Calculated properties

| Crystal | Space group | System | Functional | Result |
|---|---|---|---|---|
| tetragonal NiSi3P4(001) slab | No. 121 | - | the study of adsorption in HSE06+D4 (starting from r²SCAN's structures) | adsorption energy of CO by HSE06+D4 -1.23 eV |
| AgZnInSe3 | Cm | - | HSE06 with spin-orbit coupling where it matters, averaged at 300 K, over all directions | mean hole mass in HSE06 0.61 mₑ |
| monoclinic Be2Si2AsP3 | No. 5 | gap: HSE06, wavelength: 589, thickness: 500 | an independent-particle absorption spectrum (r²SCAN, shifted to HSE06's gap) | calculated height of the onset of absorption above the band gap 1.39 eV; refractive index at 589 nm 3.18; birefringence at 589 nm 0.036 |
| cubic neodymium hexaboride | No. 221 | - | derived from r²SCAN, and from the RPA on the lowest face (on RPBE's orbitals, with r²SCAN's relaxation) | ratio of shear modulus times atomic spacing to surface energy by the RPA 14.7 |